- C₄H₇BrINTe₂ (Cc, no. 9): DFT-HSE06 shortest distance from H to its first shell of neighbours 1.085 Å, longest distance from H to its first shell of neighbours 1.095 Å
- Cd₄Pb₂Se₃Te₃ (Cm, no. 8): DFT-PBEsol mean electron effective mass 0.30 electron masses
- Co₂Mg₃Y₂ (Cmmm, no. 65), sheared by +1.2% between the [100] and [010] axes: DFT-HSE06 density of states within about 0.2 eV of the Fermi level 0.344 states/eV per atom, energy relative to the unstrained cell 0.359 meV/atom, shear stress 0.421 GPa
- As₂Ga₃InN₂ (R3m, no. 160): BEEF-vdW formation energy 0.09 eV per atom
- C4H10Cl2N6O4Zn (P21/c): DFT-r2SCAN calculated band gap 5.09 eV
- AlCu₃Nb (Cmcm, no. 63), uniaxial strain ε = +1.5% along [001]: PET-OMAD-S (machine-learned potential) volume 13.3 Å³ per atom
- C₉Si₂Sn (P4̄m2, no. 115), uniaxial strain ε = +3.6% along [110]: DFT-r2SCAN volume 8.8 Å³ per atom
- Ga₆LaNi₃Pt (Amm2, no. 38): DFT-r2SCAN lattice constant a 3.989 Å, lattice constant b 7.047 Å, lattice constant c 12.18 Å, density 9.007 g/cm³, mean distance to the nearest neighbour 2.518 Å
- B₃Cr₅ (I4/mcm, no. 140), +1.5% (001) biaxial strain, out-of-plane dimension fixed: r²SCAN+rVV10 density of states within about 0.4 eV of the Fermi level 0.790 states/eV per atom
- MgTiPd4 (Cmmm): HSE12 volume 15.3 Å³ per atom
- Eu2CuH6 (P-3m1): DFT-PBEsol bulk modulus 73 GPa
- MgSSe₂Zn₂ (Imm2, no. 44): DFT-r2SCAN elastic Debye temperature 293.1 K